Compound  Symmetry  System  Theory  Remark  ⁹¹Zr Fermi contact term A$_{iso}$ [MHz]
monoclinic ZrO2  P21/c  N on O's site next to N on O's site, charge +1, spin 1/2, on the O site with 3 Zr at a mean 2.09 Å and the O site with 3 Zr at a mean 2.09 Å, about C1 symmetry, nucleus: Zr with 6 O at 2.04 to 2.30 Å and 1 N at 2.22 Å, 3.07 Å from the atom with the most spin  r²SCAN on HSE06 geometries  the isotropic part is numerically unsure by about 3 MHz; the isotropic part lacks core polarization; in a test radical the isotropic part was over 25% off the all-electron value  -51.0